First-principles data

| Crystal | Symmetry | System | Functional | Remark | Result |
|---|---|---|---|---|---|
| iridium monoboride | Immm, No. 71 | - | DFT-LDA | - | density of electronic states g(E) within roughly 0.2 eV on either side of the Fermi level 0.379 states/eV per atom; Fermi velocity averaged over the Fermi surface 5.040 10⁵ m/s |
| Sr2NiP | Amm2, No. 38 | in the Ca2NiP lattice | LAK | - | density of electronic states g(E) within roughly 0.2 eV on either side of the Fermi level 0.566 states/eV per atom; Fermi velocity averaged over the Fermi surface 2.830 10⁵ m/s |
| SrRhSn | P4/nmm, No. 129 | uniaxially strained by +3% along [110] | HSE06 hybrid DFT | - | density of electronic states g(E) within roughly 0.2 eV on either side of the Fermi level 0.673 states/eV per atom; elastic strain energy 7.354 meV atom⁻¹; tension-positive uniaxial stress 1.979 GPa |
| W2IrNi | Pmm2, No. 25 | +3% strain along [100], no Poisson relaxation | HSE06 hybrid DFT | - | density of electronic states g(E) within roughly 0.2 eV on either side of the Fermi level 0.486 states/eV per atom; Fermi velocity averaged over the Fermi surface 5.283 10⁵ m/s; elastic strain energy 21.25 meV atom⁻¹; tension-positive uniaxial stress 15.54 GPa |
| AuInSb | P3m1, No. 156 | - | MS2 | - | density of electronic states g(E) within roughly 0.2 eV on either side of the Fermi level 0.480 states/eV per atom; Fermi velocity averaged over the Fermi surface 10.61 10⁵ m/s |
| YSc2GaO | P4/mmm, No. 123 | - | AM05 | - | density of electronic states g(E) within roughly 0.2 eV on either side of the Fermi level 0.647 states/eV per atom |
| AuCu6Zn | P4/mmm, No. 123 | - | optB88-vdW | - | density of electronic states g(E) within roughly 0.2 eV on either side of the Fermi level 0.259 states/eV per atom |
| molybdenum diphosphide | Cmc21, No. 36 | -1% (100) biaxial strain | vdW-DF3-opt1 | - | density of electronic states g(E) within roughly 0.2 eV on either side of the Fermi level 0.176 states/eV per atom; elastic strain energy 3.800 meV atom⁻¹; avg. in-plane stress (+ = tension) -4.174 GPa |
| Ti6Zn2As | P-62m, No. 189 | - | rSCAN | - | density of electronic states g(E) within roughly 0.2 eV on either side of the Fermi level 0.878 states/eV per atom |
| In2GaNAs2 | Imm2, No. 44 | - | optB88-vdW | - | density of electronic states g(E) within roughly 0.2 eV on either side of the Fermi level 0.101 states/eV per atom |
| Ba2P | Fm-3m, No. 225 | - | rev-vdW-DF2 | - | density of electronic states g(E) within roughly 0.2 eV on either side of the Fermi level 0.767 states/eV per atom; Fermi velocity averaged over the Fermi surface 3.446 10⁵ m/s; Voigt–Reuss–Hill shear modulus 11.43 GPa; E_Hill 30.67 GPa; elastic constant C11 62.76 GPa; elastic constant C12 17.03 GPa |
| ordered Ti0.5Zr0.5SnBi | P4mm, No. 99 | - | DFT (PBEsol) | - | density of electronic states g(E) within roughly 0.2 eV on either side of the Fermi level 0.518 states/eV per atom; Voigt–Reuss–Hill shear modulus 56.98 GPa; E_Hill 140.4 GPa; elastic constant C11 147.4 GPa; elastic constant C12 72.92 GPa; elastic constant C13 44.90 GPa |
| HfTaNi2Ge4 | P4mm, No. 99 | - | DFT-LDA | - | density of electronic states g(E) within roughly 0.2 eV on either side of the Fermi level 0.766 states/eV per atom |
| MgZr2C | R3m | on the lattice of MgTi2C | r2SCAN meta-GGA | - | density of electronic states g(E) within roughly 0.2 eV on either side of the Fermi level 0.689 states/eV per atom; Fermi velocity averaged over the Fermi surface 2.917 10⁵ m/s; ħω_p (directional average) 3.454 eV; intraband plasma frequency ωp (E ∥ ab) 3.634 eV; Drude plasma energy ħω_p along the c axis 3.061 eV; direction-averaged ρλ 15.77 10⁻¹⁶ Ω m² |
| BaMgAg | I4/mmm, No. 139 | - | r2SCAN meta-GGA | - | density of electronic states g(E) within roughly 0.2 eV on either side of the Fermi level 0.738 states/eV per atom; ħω_p (directional average) 3.923 eV; intraband plasma frequency ωp (E ∥ ab) 4.512 eV; Drude plasma energy ħω_p along the c axis 2.332 eV; direction-averaged ρλ 19.22 10⁻¹⁶ Ω m²; bulk resistivity × MFP, basal plane 14.87 10⁻¹⁶ Ω m² |
| ordered Sr0.5Ca0.5Al | Amm2, No. 38 | - | mBEEF | doubtful: it relaxed to a cell whose proportions differ from the given one's by over 8% | density of electronic states g(E) within roughly 0.2 eV on either side of the Fermi level 0.559 states/eV per atom; Fermi velocity averaged over the Fermi surface 4.955 10⁵ m/s |
| Sc4GaC2Sb | P-6m2, No. 187 | in the Sc4SnC2Sb lattice | r2SCAN meta-GGA | - | density of electronic states g(E) within roughly 0.2 eV on either side of the Fermi level 0.274 states/eV per atom |
| Ni5Al | Cmmm, No. 65 | - | DFT-LDA | - | density of electronic states g(E) within roughly 0.2 eV on either side of the Fermi level 1.200 states/eV per atom; electron spin polarization in an energy window around EF -42.00 %; max. atomic spin moment ms 0.255 μB |
| Pd2Cu3In3 | P-62m | - | DFT (PBEsol) | - | density of electronic states g(E) within roughly 0.2 eV on either side of the Fermi level 0.217 states/eV per atom |
| HfHgSe2 | R-3m, No. 166 | in the HfHgS2 lattice | vdW-DF3-opt1 | - | density of electronic states g(E) within roughly 0.2 eV on either side of the Fermi level 0.159 states/eV per atom; Fermi velocity averaged over the Fermi surface 3.439 10⁵ m/s |
| platinum monoboride | P-3m1, No. 164 | - | r2SCAN meta-GGA | - | density of electronic states g(E) within roughly 0.2 eV on either side of the Fermi level 0.086 states/eV per atom; ħω_p (directional average) 3.353 eV; intraband plasma frequency ωp (E ∥ ab) 3.845 eV; Drude plasma energy ħω_p along the c axis 2.039 eV; direction-averaged ρλ 33.96 10⁻¹⁶ Ω m²; bulk resistivity × MFP, basal plane 25.65 10⁻¹⁶ Ω m² |
| Lu4SnC2Sb | P-6m2, No. 187 | - | HSE06 hybrid DFT | - | density of electronic states g(E) within roughly 0.2 eV on either side of the Fermi level 0.227 states/eV per atom; Voigt–Reuss–Hill shear modulus 62.67 GPa; E_Hill 153.7 GPa; elastic constant C11 173.3 GPa; elastic constant C12 54.64 GPa; elastic constant C13 47.53 GPa |
| HfPtPdCu | I-4m2, No. 119 | +0.8% (001) biaxial strain | DFT (PBEsol) | - | density of electronic states g(E) within roughly 0.2 eV on either side of the Fermi level 0.363 states/eV per atom; Fermi velocity averaged over the Fermi surface 5.558 10⁵ m/s; elastic strain energy 1.622 meV atom⁻¹; avg. in-plane stress (+ = tension) 2.102 GPa |
| tetragonal yttrium disilicide | - | - | PBEsol+SOC | - | density of electronic states g(E) within roughly 0.2 eV on either side of the Fermi level 0.403 states/eV per atom |